{"compound": "La5SrF17", "space_group": "P1", "method": "r2SCAN", "remark": "signs depend on the cell's orientation", "nonlinear optical coefficient d22 [pm/V]": 0.01, "nonlinear optical coefficient d14 [pm/V]": 0.01, "nonlinear optical coefficient d11 [pm/V]": 0.01, "nonlinear optical coefficient d16 [pm/V]": 0.00}
{"compound": "FeZnCu4Ge2S8", "space_group": "Amm2", "system": "T/K = 600", "method": "r2SCAN", "lattice thermal conductivity [W/(m·K)]": 3.9, "κ_lat without phonon-isotope scattering [W/(m·K)]": 3.9, "polycrystalline lattice thermal conductivity (100 nm grain size) [W/(m·K)]": 2.3, "lattice component of thermal diffusivity [mm²/s]": 1.8, "constant-volume heat capacity [MJ/(m³ K)]": 2.18, "C_v-weighted anharmonic phonon linewidth as % of frequency": 5.5}